Calculated properties

formula	system	method	remark	effective coordination number in cation layer 1 (counted from the face with the higher vacuum level)	effective coordination number in cation layer 2 (counted from the face with the higher vacuum level)	effective coordination number in cation layer 3 (counted from the face with the higher vacuum level)
nonpolar o-phase (Pbcn) HfO2 (011) film with 3 layers of metal ions and vacuum on both sides	indexed with a = 4.9 Å, b = 5.7 Å, c = 5.2 Å, no adsorbates	r²SCAN+rVV10	not checked against measurements; it may have no barrier to the lower form; only metastable	4.3	5.3	4.3